DFT results

B3LYP-D4/C-PCM with no outer waters gives [Hg(NH₃)₄]²⁺ in aqueous solution (tetrahedral, spin multiplicity 1) a shortest bond length from Hg to ammonia of 2.302 Å and a longest bond length from Hg to ammonia of 2.307 Å.